First-principles data

## C18H13Br2Cl (C2)
r2SCAN+rVV10 results
band centre from the valence band top (filled shells, Cl 3p): -3.33 eV